{"formula": "NH2/NH-terminated β-Si3N4(0001) with 6.0 NH2 nm⁻² and 6.0 NH nm⁻²", "case": "Si atom (in Cl4Si2; bonded to Cl and Si, and to N of the surface) of the adsorbed product of the step N-Si(SiCl3)Cl2* + H → N-Si(SiCl3)Cl* + HCl (earlier: Si2Cl6 binds at N-H and loses Cl as HCl; SiCl3 = trichlorosilyl), surface concentration Γ = 0.67 nm⁻²", "xc": "r2SCAN+rVV10", "remark": "the product may have lower forms", "bond length d(Si-Cl) [Å]": 2.09, "r(Si-Si) [Å]": 2.36, "silicon–nitrogen bond distance to the surface [Å]": 1.69, "Δz above the uppermost heavy atom of the adsorbate-free surface [Å]": 1.5}